Computed values

1. ZrInSn2 (P4/mmm): MACE-MPA-0 (machine-learned potential) lowest zone-centre optic mode frequency (negative when imaginary) 77.58 cm^-1
2. Ni$_5$Hg (Cmmm): PBEsol longitudinal sound speed in the polycrystalline material 5.025 km s⁻¹, aggregate shear-wave velocity V$_S$ 2.506 km s⁻¹, elastic Debye temperature θ$_D$ 367.3 K